- Zn2Sn2PBi3 (C2, monoclinic): DFT-PBEsol density of states within about 0.4 eV of the Fermi level 0.119 states/eV per atom